Ca2PdPt (space group Fm-3m)
functional: PBEsol
mean atomic volume: 20.4 A^3/atom

CaN2 (space group C2/c)
functional: r2SCAN
mean atomic volume: 12.8 A^3/atom

SrGeTeS (space group Pmn21)
functional: r2SCAN
calculated direct band gap: 0.99 eV

Hf2GeTe2 (space group P-3m1)
functional: phonons alone in r2SCAN, at 300 K
electron MFP at 300 K from r²SCAN: 12.5 nm